{"compound": "amine-functionalized monoclinic HfO2(001) bearing 3.8 bridging NH2 and 3.8 bridging OH groups per square nanometer", "system": "O atom (bonded to C, and to Hf of the surface; accepting an H bond from O) of intact adsorbed acetylacetone (enol), coverage 0.95 per nm²", "method": "PBEsol ΔSCF on r2SCAN+rVV10 geometries", "remark": "its lab check passed, but had no case like this; the surface is metastable, as it has a lower form; at best metastable, as a reacted form is lower", "binding energy E_b of the oxygen 1s level with respect to the vacuum level of the surface without adsorbates (calibrated to one measured line) [eV]": 536.87, "O 1s CLS relative to the substrate component [eV]": 2.06}